Simulation summary

PBEsol gives Ge$_{2}$MgSe$_{2}$Te in Immm a mean atomic volume of 23 Å³ per atom.
HSE06 predicts that Ag$_{5}$Eu in F$\bar{4}$3m has a calculated band-gap energy of 0.0 eV.
MACE-MPA-0 (machine-learned potential) predicts that In$_{5}$NP$_{2}$As$_{2}$ in R3m (under biaxial strain of -1.6% in the (0001) plane) has a strain energy per atom of 5.184 meV per atom and a mean in-plane stress σ$_{∥}$ (positive = tensile) of -2.071 GPa.
PET-MAD-S 1.6 (machine-learned potential) gives CuTa in Pmmn (remark: doubtful: it relaxed to a cell whose proportions differ from the given one's by over 8%) a Voigt–Reuss–Hill shear modulus of 51.51 GPa, a Young's modulus (Voigt–Reuss–Hill average) of 140.1 GPa, a Hill-averaged Poisson ratio of 0.360, a longitudinal wave velocity of the polycrystalline aggregate of 4.167 km/s, a transverse sound velocity v$_{t}$ of the polycrystalline aggregate of 1.951 km/s and a Debye temperature Θ$_{D}$ from the average sound velocity of 265.2 K.